DFT results

1. BaZnBi2 (space group P4/nmm): r²SCAN+rVV10 mean Ba Bader volume 28.7 Å³, mean Zn Bader volume 18.4 Å³, mean Bi Bader volume 39.7 Å³